Computed values

At the DFT-r2SCAN level, ScAl6GaN8 (P3m1) (under uniaxial strain of +3.6% in the [0001] direction, other dimensions fixed) shows an onset of strong absorption (10 per μm) of 4.108 eV, a reflectance at 589 nm of 14.82 %, a refractive index at 589 nm of 2.252, an extinction coefficient at 589 nm of 0.000, a refractive index at 193 nm of 2.722 and an extinction coefficient at 193 nm of 0.780.